DFT results

| crystal | case | functional | remark | result |
|---|---|---|---|---|
| α-cristobalite SiO2(101) with 4.9 single silanols per nm² | C atom (in a molecule with no bond to the surface; bonded to 3 F and C) of intact adsorbed CF3COOH, coverage 0.61 per nm² | PBEsol ΔSCF on r²SCAN+rVV10 geometries | not checked against measurements | chemical shift ΔE$_b$ of the carbon 1s binding energy relative to carbon bonded to 3 fluorine atoms and to carbon in CF$_3$COOH vapour -0.55 eV |
| Be-doped wurtzite GaN with 6.25% cation substitution and compensating N vacancies on 2.08% of N sites | σ = 0, single SQS configuration, Ga$_{45}$Be$_3$N$_{47}$ | r2SCAN | not checked against measurements | √(C$_{33}$^D/ρ) 8.09 km/s |